Simulation summary

* Ba0.5Sr0.5Zr0.75Hf0.25O3–Ba0.5Ca0.5Zr0.75Ge0.25O3 heterointerface, pseudomorphic on Ba0.5Sr0.5Zr0.75Hf0.25O3(001): a dielectric-dependent hybrid + spin-orbit coupling (remark: this method failed a lab check: barrier for electrons) conduction band offset (Ba0.5Ca0.5Zr0.75Ge0.25O3 relative to Ba0.5Sr0.5Zr0.75Hf0.25O3) 0.106 eV
* CdxMg1−xTe (x = 0.5)–CdTe heterointerface, pseudomorphic on CdTe(110): HSE06 + spin-orbit coupling conduction band offset (CdTe relative to Cd0.5Mg0.5Te) -0.449 eV, valence band offset (Cd0.5Mg0.5Te relative to CdTe) -0.322 eV, calculated energy gap of Cd0.5Mg0.5Te 2.038 eV, calculated energy gap of CdTe 1.266 eV
* KNbO3/LaGaO3 on KNbO3(001): a dielectric-dependent hybrid + spin-orbit coupling (remark: this method failed a lab check: barrier for electrons) conduction band offset (LaGaO3 relative to KNbO3) 2.402 eV
* SrHf0.25Ge0.75O3/SrGeO3 on SrHf0.25Ge0.75O3(001): a dielectric-dependent hybrid + spin-orbit coupling (remark: this method failed a lab check: barrier for electrons) conduction band offset (SrGeO3 relative to SrHf0.25Ge0.75O3) -2.195 eV
* In0.4375Al0.5625As0.25Sb0.75–In0.9375Al0.0625As0.8125Sb0.1875 heterointerface, pseudomorphic on InP0.625Sb0.375(001): HSE06 + spin-orbit coupling conduction band offset (In0.9375Al0.0625As0.8125Sb0.1875 relative to In0.4375Al0.5625As0.25Sb0.75) -1.018 eV, valence band offset (In0.4375Al0.5625As0.25Sb0.75 relative to In0.9375Al0.0625As0.8125Sb0.1875) 0.183 eV, calculated energy gap of In0.4375Al0.5625As0.25Sb0.75 1.076 eV, calculated energy gap of In0.9375Al0.0625As0.8125Sb0.1875 0.241 eV
* GaAs–ZnS1−xSex (x = 0.8125) heterointerface, pseudomorphic on GaAs(110): HSE06 + spin-orbit coupling (remark: this method failed a lab check: barrier for electrons) conduction band offset (ZnS0.1875Se0.8125 relative to GaAs) 0.038 eV
* AlP1−xSbx (x = 0.375)–AlxGa1−xAs (x = 0.3125) heterointerface, pseudomorphic on Al0.625Ga0.375As(001): HSE06 + spin-orbit coupling conduction band offset (Al0.3125Ga0.6875As relative to AlP0.625Sb0.375) 0.254 eV, valence band offset (AlP0.625Sb0.375 relative to Al0.3125Ga0.6875As) 0.124 eV, calculated energy gap of AlP0.625Sb0.375 1.325 eV, calculated energy gap of Al0.3125Ga0.6875As 1.704 eV
* AlxGa1−xN (x = 0.3125)–AlN heterointerface, pseudomorphic on Al0.3125Ga0.6875N(0001): HSE06 + spin-orbit coupling conduction band offset (AlN relative to Al0.3125Ga0.6875N) 1.022 eV, calculated energy gap of Al0.3125Ga0.6875N 3.878 eV, calculated energy gap of AlN 5.252 eV